Calculated properties

According to harmonic transition-state theory on rev-vdW-DF2, the reaction Mo(C2H5)Cp2Cl* → MoCp2Cl* + C2H5* on Mo(110) (remark: this method missed its lab check on barriers; a lower path, on which other bonds change too, may exist) has a log10 of the forward rate constant in s⁻¹ at 200 °C of 4.7, a log10 of the forward rate constant in s⁻¹ at 300 °C of 6.2, a log10 of the forward rate constant in s⁻¹ at 400 °C of 7.2 and a log₁₀(k_−1/s⁻¹), reverse step, per site with θ = 1 for each reacting adsorbate, T = 300 °C of 1.0. According to harmonic transition-state theory on optB88-vdW//rev-vdW-DF2, CCHCHC(C)O* dissociation into CHCHC* and CCO* on Rh(211) (remark: the same calculation in rev-vdW-DF2 missed its lab check on barriers) has a log10 of the forward rate constant in s⁻¹ at 200 °C of 3.1, a log10 of the forward rate constant in s⁻¹ at 300 °C of 5.0, a log10 of the forward rate constant in s⁻¹ at 400 °C of 6.3 and a log₁₀(k_−1/s⁻¹), reverse step, per site with θ = 1 for each reacting adsorbate, T = 300 °C of 2.8.